Simulation summary

Q: What does HSEsol give for CaPb3Se4 (Cmmm) (remark: without LO-TO splitting)?
A: The highest optical phonon frequency at Γ is 183 cm^-1.

Q: What does r²SCAN give for HfTaNi6 (P-6m2)?
A: The mass density is 12.05 g/cm^3, the decomposition energy ΔEd (compound minus competing phases) is 14 meV atom⁻¹, the atomisation energy per atom is 5.69 eV/atom and the D(EF) is 0.40 per eV per atom.

Task: estimate the r²SCAN result for a (110)-oriented Mg3N4Tc surface (Pmn2_1).
Answer: surface energy γ 1.23 J/m2

Q: What does B3LYP give for Ag2Al2S3Se (C2)?
A: The ΔHf is -1.00 eV/atom.

Task: estimate the AMSET without the carriers' screening of phonons (r2SCAN's bands fitted to HSE06's, with spin-orbit coupling) result for ordered Cd0.8Zn0.2Se (R3m).
Answer: Fröhlich scattering fraction for electrons in the impurity-free crystal at 900 K 96 %, thermoelectric power factor (PF) anisotropy ratio, best/worst axis, with electron doping optimised for the best axis (AMSET, T = 900 K) 1.0, AMSET-calculated best-axis power factor (PF) at 900 K, maximized over electron concentration 4.7 μW/(cm K²), σ (AMSET, ne = 10¹⁹ cm⁻³, T = 900 K) 129 S/cm and AMSET carrier mobility at an n-type doping level of 10¹⁹ cm⁻³ and T = 900 K 81 cm2/V·s

Task: estimate the r²SCAN result for In2SnSrZn (I4mm).
Answer: B0 46 GPa

Q: What does r2SCANh give for ordered In0.5Ga1.5O3 (Cm)?
A: The magnetic moment per atom is 0.00 Bohr magnetons per atom.

Q: What does HSE06, on the structure from r2SCAN+U give for brownmillerite-type Fe2O5Sr2 (Ima2)?
A: The high-frequency relative permittivity is 4.36.

Q: What does r2SCAN+U give for Fe2O9Sc4 (P-3c1)?
A: The calculated Eg is 2.79 eV.

Q: What does r2SCAN+rVV10 give for a (118)-oriented GaNdSb2 surface (I-42d)?
A: The surface energy γ is 0.91 J/m2.

Q: What does HSE06 give for InKTe2 (I4/mcm)?
A: The calculated Eg is 1.81 eV.

Q: What does HSE06 give for orthorhombic distrontium silicide?
A: The calculated Eg is 0.79 eV.

Task: estimate the HSE06 result for TlAgCdTe3 (Cm).
Answer: calculated minimum direct energy gap 0.27 eV and calculated E_gap with SO coupling 0.08 eV

Q: What does r²SCAN give for the (10-14) surface of SrGe(BO3)2 (R-3)?
A: The ionisation energy is 6.59 eV.

Q: What does r²SCAN give for Co12P7Zr2 (P-6)?
A: The magnetic moment per atom is 0.35 Bohr magnetons per atom.

Q: What does r²SCAN give for Sc6HO (P-31c) (remark: the magnetic order is undecided)?
A: The magnetic moment per atom is 0.00 Bohr magnetons per atom.